DFT results

## C14H20O6 [P-1]
r2SCAN+rVV10 results
bulk elastic modulus: 12 GPa

## C16H18O2 [#43]
r2SCAN+rVV10 results
bulk elastic modulus: 11 GPa

## ZrNiZn4 [Pmma]
r2SCAN meta-GGA results
bulk elastic modulus: 123 GPa

## RhIrZnGe [#216]
r2SCAN meta-GGA results
bulk elastic modulus: 225 GPa